Simulation summary

1. HfTiS4 (Cmmm), (010) surface, 8.4 Å film: HSE06 hybrid DFT calculated smallest direct gap 1.343 eV
2. orthorhombic ZnSb (Pbca): HSE06@PBE calculated smallest direct gap 0.797 eV